DFT results

Crystal  Case  Functional  Remark  Initial-state Ga 1s core-level shift (CLS) from the mean Ga binding energy in the defect-free film [eV]  Defect-induced initial-state shift in the Ga 1s binding energy of the same atom [eV]
a-InGaZnO₄ obtained at a quenching rate of 3 K ps⁻¹  Ga atom (bonded to 4 O; 3.78 Å from the defect) at an O vacancy holding two H (charge 0; as two H on metals; the missing O was bonded to 2 In and 1 Ga; nearest metals Ga at 1.9 Å, In at 2.0 Å, In at 2.5 Å, Zn at 3.1 Å and Ga at 3.4 Å)  r²SCAN  not checked against measurements; a learned potential made the glass; with the core hole its sign may differ  -0.26  -0.02